Simulation summary

[DFT-HSE06] monoclinic Hf₂PdNiSi₄ in Pm (remark: doubtful: it includes the strain energy of another functional's geometry): ΔHf = -0.45 eV atom⁻¹
[MACE-MPA-0 (machine-learned potential)] orthorhombic CdHg₄SeTe₄ in Imm2, -3% biaxial strain in the (001) plane, other dimensions held: ΔE vs. the undeformed cell = 16.11 meV/atom, ⟨σ∥⟩ (tension positive) = -2.557 GPa
[DFT-PBEsol] MgGa2SnN4 in Pmm2: cell volume per atom = 12.6 Å³ per atom
[PET-OMAD-S (machine-learned potential)] trigonal WMoO₆ in P3m1, P3m1 order with 33% unlike pairs: energy per atom referenced to the R3m atomic arrangement = -0.261 meV/atom
[DFT-r2SCAN] tetragonal MgInSnBi in P4mm: ΔHf = 0.00 eV atom⁻¹
[r2SCAN-L] CsTlTaCl6 in P3m1: density of states N(E) averaged over approximately EF ± 0.2 eV = 1.132 states/eV per atom
[PET-OMat-S (machine-learned potential)] monoclinic LaY₃Co₂In₂ in Cm: cell volume per atom = 24.8 Å³ per atom
[DFT-PBEsol] triclinic HfTiZr₂O₂ in P1, at 6 GPa: calculated Eg = 0.00 eV
[DFT-HSE06] double perovskite Sr₂AlNbO₆, +0.75% biaxial strain in the (111) plane (remark: doubtful): direction-averaged hole mass mh (harmonic mean) = 1.123 m0
[DFT-r2SCAN] tetragonal Zr₅Te₄ in I4/m, +0.8% biaxial strain in the (001) plane: density of states N(E) averaged over approximately EF ± 0.2 eV = 0.609 states/eV per atom, ΔE vs. the undeformed cell = 1.310 meV/atom, ⟨σ∥⟩ (tension positive) = 1.005 GPa
[r2SCAN+D3(BJ)] orthorhombic CH₃Cl in Cmc2₁, at 3 GPa: cell volume per atom = 9.6 Å³ per atom
[DFT-PBEsol] rhombohedral SrPdCl₆ in R-3: effective mass of electrons = 2.07 m0
[SevenNet-l3i5 (machine-learned potential)] orthorhombic NbCo₆Ag₅ in Cmmm: bulk modulus K = 129 GPa
[DFT-r2SCAN] monoclinic Pd₂Pt₇AuAg in Cm: lattice constant a = 14.40 Å, b-axis length = 3.913 Å, lattice parameter c = 6.274 Å, density = 18.25 g/cc, ⟨dNN⟩ = 2.757 Å, ∠(a, c) of the conventional cell = 104.2 °
[DFT-HSE06] monoclinic Ti₃ZrRu₄ in C2/m, on the lattice of Hf3ZrRu4: density of states N(E) averaged over approximately EF ± 0.4 eV = 0.183 states/eV per atom
[DFT-PBEsol] tetragonal Zn₂SiO₄ in I-42d, -1% uniaxial strain along [001]: mean transverse strain ε_trans = 0.405 %
[DFT-PBEsol] tetragonal TiNi₆Ga in P4/mmm, +1.8% shear strain between [100] and [001]: density of states N(E) averaged over approximately EF ± 0.2 eV = 0.789 states/eV per atom, ΔE vs. the undeformed cell = 1.556 meV/atom, tangential stress = 2.497 GPa
[DFT-HSE06] hexagonal NaTaO₂ in P6₃/mmc: ΔHf = -2.33 eV atom⁻¹
[DFT-r2SCAN] orthorhombic Ga₄AlAs₃Sb₂ in Imm2, +1.5% biaxial strain in the (100) plane, other dimensions held: ΔE vs. the undeformed cell = 5.204 meV/atom, ⟨σ∥⟩ (tension positive) = 2.239 GPa
[DFT-PBEsol] hexagonal Sc₃RuGa₃Ge₂ in P-62m: density of states N(E) averaged over approximately EF ± 0.2 eV = 0.300 states/eV per atom
[SCAN] hexagonal SrPd₃Li₂ in P6/mmm: ΔHf = -0.56 eV atom⁻¹
[rVV10] monoclinic C₈H₂Cl₄O₄ in C2/m, at 4.5 GPa (remark: doubtful): direction-averaged hole mass mh (harmonic mean) = 2.705 m0
[DFT-r2SCAN] hexagonal PtNi₉ in P-6m2, spins ferromagnetic: magnetic moment = 0.63 Bohr magnetons per atom
[DFT-r2SCAN] hexagonal La₂PdAs₂ in P6₃/mmc, at 0.5 GPa: cell volume per atom = 25.2 Å³ per atom